| Formula | Case | Theory | Remark | Segregation energy from a substitutional site in bulk Cu (negative if bound) (most stable site) [eV] |
|---|---|---|---|---|
| manganese solute at the Σ11[1$\bar{1}$0](332) symmetrical tilt grain boundary in face-centered cubic copper | Γ = 1/1.20 atoms/nm² | RPBE | the same calculation in r2SCAN missed its lab check | -0.15 |